Computed values

When ScSbSe (I4/mmm) is calculated with r2SCAN, the calculated E_gap is 0.0 eV.